Within DD-RSH-CAM, the point defect Sr_Ga in CuAu-ordered Ga₀.₅Al₀.₅As (an ordered alloy) is found to have a shortest Sr–As separation, defect charge +1 of 2.91 Å, an off-center displacement of Sr (charge state +1) of 0.80 Å, a shortest Sr–As separation, defect charge 0 of 2.85 Å, an off-center displacement of Sr (charge state 0) of 0.65 Å, a shortest Sr–As separation, defect charge -1 of 2.86 Å and an off-center displacement of Sr (charge state -1) of 0.46 Å.

ZnSe (F-43m) with Ga replacing 1.56% of the Zn atoms (3.4×10²⁰ cm⁻³) (periodic array of neutral dopants, at the undoped r2SCAN lattice, no spin-orbit coupling) was studied in TASK on r2SCAN geometries (remark: not checked against measurements; its carriers are neither clearly free nor bound), where its CB velocity ratio (doped/undoped, corrected for zone folding, at the EF expected for 1 e⁻ per dopant) equals 0.87, its spectral weight of the unfolded conduction band at the hypothetical EF for n = N_dopant equals 72 %, its Ga character of the conduction band at the Fermi level corresponding to one electron per dopant equals 11 % and its projected weight of the undoped conduction band on the atom to be replaced, at the level one electron per dopant would reach equals 0.7 %.

The Zn_Al-Ca_Al associate in sapphire (aluminium oxide) (in its lowest form at each charge) was studied in HSE06 (remark: the pair may not be bound; not checked against measurements), where its V_rel (q = -2, EF = VBM) equals 19.9 Å^3, its relaxation volume at charge -2, Fermi level at the bottom of the conduction band equals 3.5 Å^3, its formation energy shift per percent of tensile biaxial (001) strain, q = -2, at EF = EV equals -717 meV/%, its rate of change of the formation energy with uniaxial-stress tensile strain along [100], q = -2, Fermi energy at the valence band edge, lowest value over orientations equals -267 meV/% and its upper limit over orientations of the formation energy vs. tensile strain slope, uniaxial stress along [100], charge -2, Fermi energy at the valence band edge equals -233 meV/%.

The Hᵢ-Ga_Sn associate in rutile stannic oxide (charge +1, spin 1/2, about C1 symmetry, nucleus: O with 2 Sn at 2.18 Å, 1 Ga at 2.25 Å and 1 H at 2.45 Å, with the most spin) was studied in HSE06, where its ¹⁷O A_iso equals -51.5 MHz, its electron–nuclear dipolar coupling constant T for ¹⁷O (A∥ = A_iso + 2T) equals -133 MHz, its electric quadrupole interaction constant eQV_zz/h of O-17 equals -13.8 MHz, its electric field gradient asymmetry parameter equals 0.19, its Voronoi atomic spin population ρ equals 0.910 electrons and its local s-channel spin population (PAW-sphere projection) equals 0.013 electrons.

Within HISS, the point defect C_O in baddeleyite (zirconium oxide) (on the O site with 3 Zr neighbours at a mean 2.09 Å, net spin 2 μB at charge +2 and 1 μB at charge +1, in a metastable form at charge +1) (remark: one charge is never the lowest (negative U); the spin is unsure; the host also self-traps holes; such barriers missed their lab check, and real ones can be far lower) is found to have a classical barrier for hole capture at charge state +1 (configuration-coordinate diagram) of 1.38 eV and a ΔEb for h⁺ capture (Marcus), initial charge state +1 of 1.39 eV.

Within PBE0-D3(BJ)/SMD//B3LYP-D4, rupture of the Ta–O linkage of TaO(OH)₂-OTaO(OH)₂ (a molecular model of Ta₂O₅) in water on attack by HO₂⁻ (whose O–O linkage stays intact) (3 further explicit waters, etchant at 1 mol/L, a path on which the metal first binds the new group) (remark: this method missed its lab check; includes the metal's uptake of water; the metal may hold too few waters; forms with a further bridge, which can be much lower, were left out) is found to have a Gibbs free energy of association of the separated reactants into the reactant complex at 25 °C of -105.7 kJ/mol, a Gibbs free energy of the first transition state (Ta-O bond formation) relative to the separated reactants at 25 °C of -96.8 kJ/mol, a ΔG for forming the first intermediate, with the bond unbroken and a new non-water ligand on the metal, from the separate reactants at 25 °C of -107.3 kJ/mol, a Gibbs free energy of the second transition state (H transfer) relative to the separated reactants at 25 °C of -101.4 kJ/mol, a relative Gibbs energy ΔG of INT2 (bond uncleaved, incoming non-water group bound to the metal, 25 °C, separated reactants as zero) of -128.6 kJ/mol and a G_rel of intermediate 3 (bond intact, new non-H2O ligand on metal, zero at separated reactants, 25 °C) of -146.6 kJ/mol.

Within ωB97M-V/SMD//B3LYP-D4 with no outer waters and a literature proton hydration energy, the aqueous-phase reaction Ba(C₆H₆O₇)(H₂O)₈ → Ba(C₆H₅O₇)(H₂O)₅⁻ + 3 H₂O + H⁺ (ligand, in any protonation state: citrate) (remark: this method missed its lab check; the method's mean absolute error on like measurements is 4.1 log units) is found to have a dissociation constant (pKa, 25 °C) of 0.7 and a standard Gibbs free energy change for the reaction at 25 °C of 4.0 kJ/mol.

A C atom (in C11H10Co2O5; bonded to O and 2 Co) of the adsorbed product of the step CCTBA → CO* + C11H10Co2O5* (CCTBA dissociates at its Co-C bond) on pristine TiN (100) facet (coverage 0.86 per nm²) was studied in r2SCAN ΔSCF on r2SCAN+rVV10 geometries (remark: not checked against measurements; the product may have lower forms), where its core-level C 1s binding-energy shift (relative to C bonded to O and Co in gaseous CCTBA, a mean over 6 such atoms, after adding the adsorbate-free surface's work function) equals -4.51 eV, its initial-state part of the C 1s shift (relative to C bonded to O and Co in gaseous CCTBA, a mean over 6 such atoms, after adding the adsorbate-free surface's work function) equals -1.65 eV and its final-state (screening) part of the C 1s shift (relative to C bonded to O and Co in gaseous CCTBA, a mean over 6 such atoms, after adding the adsorbate-free surface's work function) equals -2.86 eV.

Within HSE06, H at an interstitial site in amorphous In-Hf oxide (In:Hf = 5:1 at. ratio) (155-atom sample no. 3) (remark: a learned potential made the glass; not checked against measurements; the RPA puts such levels lower in energy) is found to have a conduction band minimum minus the (+1/-1) transition level from the lowest formation energy over sites in each charge state (only the hydride included for -1) of -0.85 eV and an energy of the conduction band minimum relative to the (+1/-1) transition level, between each charge state's most favourable site of -0.70 eV.

One He atom in amorphous La2Si2O7 was studied in PBE0-D3(BJ) on r2SCAN+rVV10 geometries (remark: not checked against measurements; a learned potential made the glass), where its gas permeation barrier, taken as the maximum insertion energy along the easiest path through the glass with respect to the free gas (median of 5 supercells) equals 0.96 eV and its activation energy for diffusion, from the most stable site to the top of the easiest path through the glass (median of 5 cells) equals 0.93 eV.

The Mg_Ga-In_Ga associate in gallium(III) nitride (charge 0, spin 1/2, about C1 symmetry, nucleus: N with 3 Ga at 1.91 Å and 1 Mg at 2.05 Å, with the most spin) was studied in r2SCAN on HSE06 geometries (remark: may not be the lowest state of this charge; the cell is far too small for this state; sensitive to the k-mesh; in a test radical the isotropic part was over 25% off the all-electron value), where its ¹⁴N Fermi contact hyperfine constant equals 3.21 MHz and its ¹⁴N dipolar HFCC A_dip (A∥ = A_iso + 2A_dip) equals 3.04 MHz.

PdI(H₂O)₃⁺ (aq) (square planar, singlet) was studied in B3LYP-D4/C-PCM with no outer waters, where its O–H distance for the bond involving the most positive hydrogen atom equals 0.975 Å, its ZPVE equals 202.2 kJ/mol and its co-ordination number of the palladium centre equals 4.